Computed values

At the rev-vdW-DF2 level, an ordered monolayer of the amine C4H11N (R-NH2 → RNH2*, R = butyl) on pristine Rh(111) (4.02 molecules per nm², 1 per cell) (remark: this kind of calculation missed its lab check; such changes were mostly too negative) shows a work-function modification Δϕ due to the coating of -2.86 eV.
According to BEEF-vdW on rev-vdW-DF2 geometries, an ordered monolayer of the thiol C11H24S (R-SH → RS* + ½ H2, R = undecyl) on pristine Ta(110) (3.72 molecules per nm², 2 per cell) (remark: this kind of calculation missed its lab check; such changes were mostly too negative) has a work-function modification Δϕ due to the coating of -2.00 eV.
At the r2SCAN+rVV10 on rev-vdW-DF2 geometries level, an ordered monolayer of the amine C4H11N (R-NH2 → RNH2*, R = butyl) on uncoated rutile-phase TiO₂(110) (2.61 molecules per nm², 1 per cell) (remark: this kind of calculation missed its lab check; sensitive to the slab's thickness; such changes were mostly too negative) shows a work function shift ΔΦ on coating (vacuum-level step, excluding band bending) of -2.02 eV.